First-principles data

When electrons in the conduction band of GaS2 in P-1, No. 2 is calculated with HSE06 + SOC, the highest power factor over relaxation time (300 K) is 14 ×10¹⁰ W/(m K² s), the highest power factor over relaxation time (600 K) is 36 ×10¹⁰ W/(m K² s) and the highest power factor over relaxation time (900 K) is 56 ×10¹⁰ W/(m K² s). We ran r2SCAN+rVV10 on LiTcO4·3H2O in P63mc, No. 186 and found that its isochoric specific heat at 298 K is 0.978 J/(g K). When CaMnP2O7 in P-1, No. 2 (absolute temperature 600 K) is calculated with r2SCAN+U, the frequency below which heat is carried in 100 nm grains (50%) is 80 cm-1 and the frequency below which heat is carried in 100 nm grains (90%) is 559 cm-1. When Ag6ZrF12 in R-3, No. 148 is calculated with r2SCAN, the energy of formation is -1.96 eV/atom. We ran r2SCAN+U on Ba5Cr5O14 in C2/m, No. 12 and found that its nearest neighbours (Cr–O) is 1.69 Å and its nearest neighbours (Ba–O) is 2.66 Å. When electrons in Ni2Sc2O7 in Fd-3m is calculated with r2SCAN+U + SOC (remark: The undoped crystal's own electrons and holes change the coefficient by 10 μV/K or more up to 10¹⁹ per cm³ at 900 K, and the second set's often at heavier doping and lower temperature too. Those values hang on the gap, and on giving electrons and holes the same relaxation time. HSE06 gives these bands a gap of 1.99 eV), the Seebeck coefficient at 900 K (doping 1e+18 per cm³) is -402 μV/K, the Seebeck coefficient at 900 K (doping 1e+19 per cm³) is -493 μV/K, the Seebeck coefficient at 900 K (doping 1e+20 per cm³) is -308 μV/K and the Seebeck coefficient at 900 K (doping 1e+21 per cm³) is -135 μV/K. When Ba4NiSbO8 in Cmmm, No. 65 (absolute temperature 300 K) is calculated with r2SCAN+U, the frequency below which heat is carried in 100 nm grains (50%) is 62 cm-1 and the frequency below which heat is carried in 100 nm grains (90%) is 250 cm-1. When VWSe2S2 in P-6m2, No. 187 (absolute temperature 300 K) is calculated with r2SCAN+rVV10, the median free path (heat carriers) is 220 nm, the median speed (heat carriers) is 2.7 km/s and the median lifetime (heat carriers) is 47 ps. When Ge2Sb2Se5 in P-3m1, No. 164 (absolute temperature 300 K) is calculated with r2SCAN+rVV10, the cubic forces at classical thermal displacements percent of harmonic is 19, the four phonon percent of heat carrying phonons scattering is 10 and the tunnelling percent of conductivity is 12. We ran r2SCAN + SOC on electrons in the conduction band of BaAg2TiF8 in P2/m, No. 10 (remark: The electrons are so heavy that they may hop rather than move in bands, which the calculation assumes) and found that its Seebeck coefficient at 300 K (doping 1e+18 per cm³) is -712 μV/K, its Seebeck coefficient at 300 K (doping 1e+19 per cm³) is -514 μV/K, its Seebeck coefficient at 300 K (doping 1e+20 per cm³) is -317 μV/K and its Seebeck coefficient at 300 K (doping 1e+21 per cm³) is -135 μV/K. We ran r2SCAN+rVV10 on ordered W0.75Mo0.25SeS in P-6m2, No. 187 (absolute temperature 300 K) and found that its frequency below which heat is carried (50%) is 89 cm-1 and its frequency below which heat is carried (90%) is 132 cm-1. When monoclinic LaTaO4 (absolute temperature 300 K) is calculated with r2SCAN, the frequency below which heat is carried (50%) is 67 cm-1 and the frequency below which heat is carried (90%) is 289 cm-1. We ran r2SCAN + SOC on electrons in the conduction band of Ba3Zn6Si4TeO20 in C2/m, No. 12 and found that its Seebeck coefficient at 600 K (doping 1e+18 per cm³) is -479 μV/K, its Seebeck coefficient at 600 K (doping 1e+19 per cm³) is -284 μV/K and its Seebeck coefficient at 600 K (doping 1e+20 per cm³) is -114 μV/K. When Tl2CdSnS4 in I-42m, No. 121 (absolute temperature 300 K) is calculated with r2SCAN+rVV10, the lattice thermal conductivity (a) is 0.35 W/(m K), the lattice thermal conductivity (b) is 0.35 W/(m K) and the lattice thermal conductivity (c) is 1.4 W/(m K). We ran r2SCAN on YIn(BO3)2 in R-3 (at 600 K) and found that its lattice thermal conductivity within one 100 nm grain (a) is 4.3 W/(m K), its lattice thermal conductivity within one 100 nm grain (b) is 4.3 W/(m K) and its lattice thermal conductivity within one 100 nm grain (c) is 3.3 W/(m K). When electrons in the conduction band of ordered Ba1.5Sr0.5MgSi2O7 in Cm, No. 8 is calculated with r2SCAN + SOC, the Seebeck coefficient at 300 K (doping 1e+18 per cm³) is -398 μV/K, the Seebeck coefficient at 300 K (doping 1e+19 per cm³) is -207 μV/K and the Seebeck coefficient at 300 K (doping 1e+20 per cm³) is -65 μV/K.